DFT results

Si2CN4 (Aea2), substitutional Zn impurity at the Si site (Zn_Si)
functional: DD-RSH-CAM
remark: this charge state isn't settled
nearest-neighbour distance d_NN of Zn (neighbour: N), charge +4: 1.83 Å
magnitude of the Zn displacement from its lattice site for defect charge +4: 1.74 Å
nearest-neighbour distance d_NN of Zn (neighbour: N), charge +3: 1.85 Å
magnitude of the Zn displacement from its lattice site for defect charge +3: 1.75 Å
nearest-neighbour distance d_NN of Zn (neighbour: N), charge +1: 1.92 Å
magnitude of the Zn displacement from its lattice site for defect charge +1: 0.23 Å